Calculated properties

| Formula | Space group | Case | Theory | Remark | Result |
|---|---|---|---|---|---|
| monoclinic Sc<sub>3</sub>AsTe<sub>2</sub> | C2/c | (010) slab, d<sub>slab</sub> = 6.0 Å | HSE06 | doubtful: it includes the strain energy of another functional's geometry | surface formation energy 1.1 J m⁻² |
| face-centered cubic iridium | - | - | r2SCAN+SOC | - | average DOS within approximately ±0.2 eV of the Fermi level 0.880 states/eV per atom; average electron speed at the Fermi level 7.657 10⁵ m/s |
| orthorhombic BaCuMnSe<sub>3</sub> | Cmcm | (110) slab, d<sub>slab</sub> = 7.6 Å | optB88-vdW | doubtful: it includes the strain energy of another functional's geometry | surface formation energy 0.6 J m⁻² |
| trirutile nickel tantalate | - | (100) slab, d<sub>slab</sub> = 9.5 Å | HLE16 | - | maximum site-projected spin moment 1.513 Bohr magnetons |